We ran r²SCAN on cubic N4Si3 (remark: doubtful: it includes the strain energy of another functional's geometry) and found that its ΔE (vs. P63/m phase) is 169.1 meV per atom.